Simulation summary

At the PBEsol on rescaled r2SCAN geometries level, a single H atom inserted into amorphous Ru80P20 (saddle point that sets the percolation threshold energy in one cell, nearby Ru at 1.70, 1.72 and 1.82 Å, not ZPE-corrected) (remark: the same calculation in r2SCAN missed its lab check on diffusion barriers; for H in metallic glasses such barriers are mostly above the measured ones; a learned potential made the glass) shows an activation energy for permeation per atom relative to H2 gas of 0.46 eV and an activation energy for diffusion of 0.75 eV. According to DFT (r2SCAN), an extra C atom in amorphous Ru37Ta37N26 (mean over cells, without zero-point energy) (remark: not checked against measurements; an unconverged hop may be higher; a cell of the glass isn't fully settled; the settled glass's own saddles weren't calculated, which makes the barrier unsure; for H in metallic glasses such barriers are mostly above the measured ones; a learned potential made the glass) has an E_a,perm per atom (diamond reference) of 1.72 eV and an activation energy for diffusion of 2.09 eV. According to RPBE on rescaled r2SCAN geometries, an extra C atom in amorphous TiN (in one cell, at the highest saddle of the easiest endless path, with nearby atoms N 1.44, Ti 2.00, Ti 2.08, Ti 2.24, Ti 2.26, Ti 2.35 Å away, without zero-point energy) (remark: not checked against measurements; for H in metallic glasses such barriers are mostly above the measured ones; a learned potential made the glass) has an E_a,perm per atom (diamond reference) of 3.05 eV. At the RPBE on rescaled r2SCAN geometries level, a single H atom inserted into amorphous Ta4N (in one cell, at the highest saddle of the easiest endless path, with nearby atoms Ta 1.79, Ta 1.92, Ta 1.98, N 2.04 Å away, without zero-point energy) (remark: not checked against measurements; for H in metallic glasses such barriers are mostly above the measured ones; a learned potential made the glass) shows an activation energy for permeation per atom relative to H2 gas of 0.29 eV and an activation energy for diffusion of 0.69 eV.